Crystal & Symmetry & Case & Method & Density of electronic states g(E) within roughly 0.4 eV on either side of the Fermi level [states/eV per atom] & Energy relative to the unstrained structure [meV/atom] & Mean biaxial stress (tension positive) [GPa] \\
\hline
Mo1 Nb1 Re1 S8 W1 & Pmm2 & (010) in-plane biaxial strain of +1% & r2SCAN+D3(BJ) & 0.317 & 2.643 & 2.536 \\